First-principles data

Crystal & Space group & Functional & Mixing enthalpy with respect to R3c InScO3 and R3c InGaO3 [meV per atom] \\
\hline
In2ScGaO6 & R3 & PBE & 3.119 \\